Computed values

A Hf atom (bonded to 3 N and 5 C, and to O of the surface) of intact adsorbed HfCp(NMe2)3 on am-InGaZnO4 with a surface OH concentration of 6.9 per nm² (adsorbed at a surface density of 0.86 × 10¹⁴ per cm²) was studied in PBEsol ΔSCF on r2SCAN+rVV10 geometries (remark: its lab check passed, but had no case like this; one small patch, and a learned potential made the glass; the surface is metastable, as it has a lower form; its calibration, in a metal, may not carry over; less sure for a transition metal in a compound), where its Hf 4f7/2 binding energy (referenced to the vacuum level of the adsorbate-free surface, calibrated to one measured line) equals 20.49 eV.

aniline adsorbed on Si(100)-(2×1), with one OH and one H on each dimer, and every OH on the same side of the row (molecular adsorption, coverage 0.85 nm⁻²) was studied in r2SCAN+rVV10, where its surface deformation energy equals 0.09 eV, its adsorbate deformation energy equals 0.01 eV, its adsorbate-surface interaction energy E_int at the adsorbed geometry equals -0.87 eV and its dispersion component of the adsorption energy from the nonlocal correlation functional equals -0.25 eV.

a single Ir adatom on α-cristobalite SiO2(101) with 2.4 OSiMe3 and 2.4 OH per nm² (adsorbed without reacting with the surface) was studied in GGA-PBEsol (remark: the same calculation in r2SCAN+rVV10 missed its lab check; may include a change of the surface itself; an atom lies within the surface; rests on an intact structure that is metastable against reacting with the surface), where its energy gain on adsorption of an isolated atom, E(slab) + E(free atom) − E(adatom/slab) equals 2.61 eV.

Within r2SCAN+rVV10, one F atom on free-standing monolayer 1H-MoS2 with O in place of one S of the upper face (where it lands from above) is found to have a height above the sheet's mid-plane of 3.12 Å, a Bader charge q on the F atom of -0.54 e, a magnetic moment in the PAW sphere of F of 0.23 μB, a nearest-neighbor distance from guest F to sheet S of 1.79 Å, a largest shift in position of a sheet atom of 0.05 Å and a total spin magnetic moment of 1 Bohr magnetons.